At the DFT-PBEsol level, the (100) surface of Rh5Pt2 in I4/mmm (5.4 Å film) (remark: doubtful: the cells may differ in a second way, such as a distortion that only some of them made, so their differences needn't come from the stated change) shows an electronic density of states near the Fermi level (within about 0.2 eV) of 1.929 states/eV per atom.